Simulation summary

[r2SCAN] amorphous Ga-Zn-O with Ga:Zn = 2:1, O atom (bonded to 2 Ga and 1 Zn; 3.71 Å from the defect) at interstitial H (charge +1; as a hydroxyl; nearest metals Ga at 2.4 Å, Zn at 2.5 Å, Zn at 2.6 Å, Ga at 2.8 Å and Ga at 3.1 Å) (remark: such values missed their lab check; a learned potential made the glass): electric quadrupole coupling constant C_Q of the O-17 nucleus = 5.42 MHz, EFG asymmetry parameter η = 0.52
[PBE0-D3(BJ)/SMD//B3LYP-D4] Ge-Ge bond-breaking attack of OH⁻(aq) on the Ge(OH)F2-GeH3 cluster model of germanium, 3 added explicit waters, c(etchant) = 1 mol/L, along the associative path (remark: this method missed its lab check; the change with temperature is unreliable; ωB97M-V's barriers for Ge and SiGe are far above those from measured etch rates): decadic logarithm of the Eyring–Polanyi rate per bond in s⁻¹ at 80 °C with etchant at 1 mol dm⁻³ = -5.0
[r2SCAN ΔSCF on r2SCAN+rVV10 geometries] bare β-Si3N4(0001), B atom (bonded to 4 H and B; 1.8 Å above the adsorbate-free surface's top heavy atom) of intact adsorbed B2H6, coverage 0.67 per nm² (remark: its lab check passed, but had no case like this; the surface is metastable, as it has a lower form; at best metastable, as a reacted form is lower): B 1s BE (vs. E_vac of the adsorbate-free surface, one-point calibration to experiment) = 196.89 eV
[HISS] N_O point defect close to the interface of amorphous HfO2 on amorphous InGaZn4O7, in the amorphous InGaZn4O7, 6.7 Å away from interface 1 (remark: one site in one model; shallow levels aren't counted; includes a wider rearrangement of the stack; a more oxidized form may be more stable; its depth differs with its charge): preferred charge state for a Fermi level at the valence band top of amorphous InGaZn4O7 = 5 e
[r2SCAN on r2SCAN+rVV10 geometries] bare (-111) surface of monoclinic HfO2, surface Hf atom (bonded to 6 O, and to I of the adsorbate; 1.3 Å below the adsorbate-free surface's top heavy atom) beside reacted HI (split into I (on Hf) and H (on O)), adsorption density 0.76 nm⁻² (remark: other products may be lower): net Bader charge of the hafnium atom in the ground state = 2.58 e, Bader charge of Hf with the core hole (hole charge included) = 2.65 e
[HSE06 ΔSCF on r2SCAN geometries] monoclinic ZrO2 in P21/c, Se on O's site, charge +2, on the O site with 3 Zr at 2.05 to 2.16 Å, atom: O with 1 Se at 1.92 Å and 3 Zr at 2.21 to 2.24 Å, 1.9 Å from the defect (remark: such values missed their lab check): O 1s core-level shift relative to the same site in the perfect crystal = 1.44 eV, O 1s binding energy minus its site-averaged value in the defect-free lattice = 1.19 eV
[r2SCAN+rVV10] a bilayer of WSiGeN4 (N-Si-N-W-N-Ge-N from the bottom) in AbBcBbA CaAbAaC stacking, sites lettered from the bottom, anions in capitals (remark: not checked against measurements): E_VBM(Γ) − E_vac (top side) = -5.554 eV, fraction of the VBM state localized on layer 1 from the bottom = 2 %, fraction of the VBM state localized on layer 2 from the bottom = 98 %, E_CBM at K w.r.t. the vacuum above the top surface = -4.394 eV, layer 1 character of the conduction-band minimum (bottom layer = 1) = 100 %, layer 2 character of the conduction-band minimum (bottom layer = 1) = 0.00 %
[HSE06 ΔSCF] La-doped HfO2/SiO2 gate stack on Si(001), Si atom (bonded to 1 P at 2.33 Å and 3 Si at 2.35 to 2.37 Å; bonded to the added P; 1.8 Å into the Si from the Si/SiO2 interface at the channel's lower face) at a Si dangling bond (backed by two Si and one O) with P in place of the Si (charge 0; 0.3 Å into the Si from the Si/SiO2 interface at the channel's lower face) in a stack (remark: atoms' shifts narrowly missed their lab check; one small model of the interface; the frozen core made Si's shifts 12% too large in test molecules): Si 2p core-level shift relative to the mean binding energy inside defect-free Si = 0.03 eV
[r2SCAN+rVV10] single CuInP2S6-type layer of CuBiP2Se6, PE phase, fully optimized cell (remark: not checked against measurements): energy difference from the polar phase = 106.51 meV per 10-atom cell
[RPBE//rev-vdW-DF2] surface-bound Al(N(CH3)2)3 on Ni2Al3(10-11) with aluminum termination (remark: the same calculation in rev-vdW-DF2 missed its lab check): adsorption energy (negative values indicate binding) = -1.57 eV, ΔEf [Al(s), CH4(g), NH3(g), H2(g) reference] = 4.88 eV
[RPBE on rescaled rev-vdW-DF2 geometries] Ir substituting for one Ti atom 4.2 Å below the (100) surface of TiN (remark: the same calculation in rev-vdW-DF2 missed its lab check on pure metals): formation energy of substitutional Ir on the Ti site (referenced to the elemental solids) = 6.64 eV
[PBEsol with a finer k-mesh on r2SCAN+rVV10 geometries] ferroelectric Pca2_1 HfO2(001) film sandwiched between N-terminated HfN(111) electrodes under short-circuit conditions, tFE = 8 cation layers, B1-HfN strained to the FE lattice, abrupt monodomain model, P vs. cubic fluorite (remark: the same calculation in r2SCAN+rVV10 missed its lab check; the electrode is strained by up to 5.8%; an electrode reconstructed; includes any change in the interface's bonding): ΔΦB for electrons (P away from electrode − P toward electrode) = -0.29 eV